According to DFT-r2SCAN, CoPd<sub>2</sub>Te<sub>2</sub> (cobalt palladium telluride) in #150 has a total magnetic moment per atom of 0.0 μ_B/atom.
According to DFT-r2SCAN, CaIr2O5 in P2/m (remark: the magnetic order is undecided) has a largest site-resolved magnetic moment of 0.12 μB, a magnetic polarization J of 0.00 T, an abs(P(E<sub>F</sub>)) of 1 % and a FM stabilisation energy against the most favourable competing order of 0.0 meV per magnetic atom.